Calculated properties

cleavage of the AsO₂–F bond in gas-phase AsO₂F was studied in B2GP-PLYP-D3(BJ)//ωB97X-D3(BJ) (remark: not checked against measurements), where its dissociation energy at 0 K equals 3.79 eV.

Within PBE0-D3(BJ)//ωB97X-D3(BJ), cleavage of the TeF₅–F bond in gas-phase TeF₆ (remark: not checked against measurements) is found to have a dissociation energy at 0 K of 4.02 eV.

Within B2GP-PLYP-D3(BJ)//ωB97X-D3(BJ), vapor-phase Ru(CO)₂ splitting into neutral Ru(CO) and CO fragments (remark: not checked against measurements) is found to have a dissociation energy at 0 K of 2.09 eV.

Within r2SCAN-D4//ωB97X-D3(BJ), the gas-phase dissociation SnPhCl3 → SnPhCl2 + Cl (remark: not checked against measurements) is found to have a dissociation energy at 0 K of 3.66 eV.

the gas-phase dissociation Ga(GeH3)Cl2 → Ga(GeH3)Cl + Cl was studied in PBE0-D3(BJ)//ωB97X-D3(BJ) (remark: not checked against measurements), where its dissociation energy at 0 K equals 4.19 eV.

cleavage of the SnS–S bond in gas-phase SnS₂ was studied in PBE0-D3(BJ)//ωB97X-D3(BJ) (remark: not checked against measurements), where its dissociation energy at 0 K equals 2.45 eV.

Within CCSD(T)//ωB97X-D3(BJ), the gas-phase dissociation SiCl(OMe)2 → SiCl(OMe) + OCH3 (remark: not checked against measurements) is found to have a dissociation energy at 0 K of 2.88 eV.

the gas-phase dissociation GaMe(NMe3) → GaMe + NMe3 was studied in ωB97M-V//ωB97X-D3(BJ) (remark: not checked against measurements), where its dissociation energy at 0 K equals 0.45 eV.

cleavage of the SeI–I bond in gas-phase SeI₂ was studied in B2GP-PLYP-D3(BJ)//ωB97X-D3(BJ) (remark: not checked against measurements), where its dissociation energy at 0 K equals 1.51 eV.

the gas-phase dissociation ReO2(NMe2) → ReO2 + NMe2 was studied in B2GP-PLYP-D3(BJ)//ωB97X-D3(BJ) (remark: not checked against measurements), where its dissociation energy at 0 K equals 4.73 eV.

Within PBE0-D3(BJ)//ωB97X-D3(BJ), cleavage of the IrO₂F–F bond in gas-phase IrO₂F₂ (remark: not checked against measurements) is found to have a dissociation energy at 0 K of 2.20 eV.

cleavage of the SnI–F bond in gas-phase SnFI was studied in B2GP-PLYP-D3(BJ)//ωB97X-D3(BJ) (remark: not checked against measurements), where its dissociation energy at 0 K equals 4.93 eV.

Within B2GP-PLYP-D3(BJ)//ωB97X-D3(BJ), cleavage of the SiCl₃SiHCl–Cl bond in gas-phase Si₂HCl₅ (parent molecule: pentachlorodisilane) (remark: not checked against measurements) is found to have a dissociation energy at 0 K of 4.53 eV.

Within PBE0-D3(BJ)//ωB97X-D3(BJ), the gas-phase dissociation Mo(NH2) → Mo + NH2 (remark: not checked against measurements; a structure keeps a stray imaginary mode) is found to have a dissociation energy at 0 K of 2.64 eV.

vapor-phase GaCl₃(C₂H₄) splitting into neutral GaCl₃ and C₂H₄ fragments was studied in ωB97M-V//ωB97X-D3(BJ) (remark: not checked against measurements), where its dissociation energy at 0 K equals 0.46 eV.

the Br + H dissociation channel of the isolated HBr molecule was studied in PBE0-D3(BJ)//ωB97X-D3(BJ) (remark: not checked against measurements), where its dissociation energy at 0 K equals 3.62 eV.

Within B2GP-PLYP-D3(BJ)//ωB97X-D3(BJ), the gas-phase dissociation Hf(NH2)2(NMe2)2 → Hf(NH2)(NMe2)2 + NH2 (remark: not checked against measurements) is found to have a dissociation energy at 0 K of 4.59 eV.

vapor-phase SO₂(OH) splitting into neutral SO₂ and OH fragments was studied in r2SCAN-D4//ωB97X-D3(BJ) (remark: not checked against measurements), where its dissociation energy at 0 K equals 1.41 eV.

cleavage of the SiHClI–F bond in gas-phase SiHFClI was studied in B2GP-PLYP-D3(BJ)//ωB97X-D3(BJ) (remark: not checked against measurements), where its dissociation energy at 0 K equals 6.41 eV.

vapor-phase AsH(NH₂) splitting into neutral AsH and NH₂ fragments was studied in ωB97M-V//ωB97X-D3(BJ) (remark: not checked against measurements), where its dissociation energy at 0 K equals 2.76 eV.

Within r2SCAN-D4//ωB97X-D3(BJ), the gas-phase dissociation GeH3(NEtMe) → GeH3 + NEtMe (remark: not checked against measurements) is found to have a dissociation energy at 0 K of 2.68 eV.

the gas-phase dissociation Mo(NtBu)2Cl2 → Mo(NtBu)2Cl + Cl was studied in PBE0-D3(BJ)//ωB97X-D3(BJ) (remark: not checked against measurements), where its dissociation energy at 0 K equals 4.21 eV.

Within PBE0-D3(BJ)//ωB97X-D3(BJ), the gas-phase dissociation SiMe3(acac) → SiMe3 + acac (acac: acetylacetonato) (remark: not checked against measurements) is found to have a dissociation energy at 0 K of 4.02 eV.

Within ωB97M-V//ωB97X-D3(BJ), the gas-phase dissociation CH2Br2 → CH2Br + Br (remark: not checked against measurements) is found to have a dissociation energy at 0 K of 2.69 eV.

Within B2GP-PLYP-D3(BJ)//ωB97X-D3(BJ), the gas-phase dissociation InH3(PH3) → InH3 + PH3 (remark: not checked against measurements) is found to have a dissociation energy at 0 K of 0.45 eV.

cleavage of the NbH₃–H bond in gas-phase NbH₄ was studied in CCSD(T)//ωB97X-D3(BJ) (remark: not checked against measurements; a structure keeps a stray imaginary mode), where its dissociation energy at 0 K equals 2.79 eV.

vapor-phase AlH(PH₃) splitting into neutral AlH and PH₃ fragments was studied in PBE0-D3(BJ)//ωB97X-D3(BJ) (remark: not checked against measurements), where its dissociation energy at 0 K equals 0.37 eV.

cleavage of the TiH₂F–F bond in gas-phase TiH₂F₂ was studied in CCSD(T)//ωB97X-D3(BJ) (remark: not checked against measurements), where its dissociation energy at 0 K equals 6.19 eV.

Within r2SCAN-D4//ωB97X-D3(BJ), the gas-phase dissociation InCl2(OSiMe3) → InCl(OSiMe3) + Cl (remark: not checked against measurements) is found to have a dissociation energy at 0 K of 3.69 eV.

the gas-phase dissociation NEtMe2 → CH2NMe2 + CH3 (parent molecule: ethyldimethylamine) was studied in B2GP-PLYP-D3(BJ)//ωB97X-D3(BJ) (remark: not checked against measurements), where its dissociation energy at 0 K equals 3.29 eV.

Within PBE0-D3(BJ)//ωB97X-D3(BJ), cleavage of the IrO₂–H bond in gas-phase IrO₂H (remark: not checked against measurements) is found to have a dissociation energy at 0 K of 3.42 eV.

the gas-phase dissociation Ru(EtCp)Me(CO)2 → Ru(EtCp)Me(CO) + CO was studied in ωB97M-V//ωB97X-D3(BJ) (remark: not checked against measurements), where its dissociation energy at 0 K equals 1.93 eV.